Calculated properties

[HSE06-D3(BJ)//r2SCAN+rVV10] mono-H-terminated Si(111), one H per top-layer Si, etch step (*Si)SiI3 + I(g) → *Si• + SiI4(g) (I• breaking the last Si-Si back bond), A = 1.15 nm² per surface cell (remark: not checked against measurements; its electronic state is in doubt): reaction energy of the product desorption step = 0.79 eV
[HSE06-D3(BJ)//r2SCAN+rVV10] SiO₂(0001) (α-quartz, 9.7 geminal SiOH/nm²), etch step (*O)2Si(OH)2 + H2O(g) + H2O(g) → (*O)Si(OH)3 + *OH + H2O(g) (H2O breaking the Si-O back bond, with a second H2O as the proton's relay), 1.44 nm² slab model (remark: not checked against measurements; a better way to the gas may need less): energy required to desorb the volatile reaction product = 0.59 eV
[HSE06-D3(BJ)//r2SCAN+rVV10] clean m-HfO₂(001), etch step *Hf + *OH + HF(g) → *Hf-F + H2O(g) (HF turning OH into H2O; once the site has reacted with 1 HF), A = 1.06 nm² per surface cell (remark: not checked against measurements; a better way to the gas may need less; the surface is metastable, as it has a lower form): reaction energy of the product desorption step = 1.81 eV
[rev-vdW-DF2//r2SCAN+rVV10] otherwise clean Si(001)-2×1 with rebonded SB steps, reaction H* + H* → H2(g) (recombinative desorption) at the two atoms of the upper terrace's last dimer (Si-H and Ge-H), 4.73 nm² cell (remark: not checked against measurements; a structure isn't fully relaxed; includes a rearrangement after desorption; its electronic state is in doubt; other bonds change too; the steps were kept buckled, though a level form with spins is lower in some methods): E_des (product) = -0.16 eV